At the r²SCAN level, tetragonal FeTi₂ [I4/mmm] shows a D(E) averaged from about 0.2 eV below to about 0.2 eV above E_F of 1.066 states/eV per atom and an avg. Fermi velocity v_F of 2.599 10⁵ m/s. According to vdW-DF-cx, the (010) surface of monoclinic TaTi₅N₆ [C2/m] (9.0-Å-thick slab) has a D(E) averaged from about 0.2 eV below to about 0.2 eV above E_F of 0.385 states/eV per atom.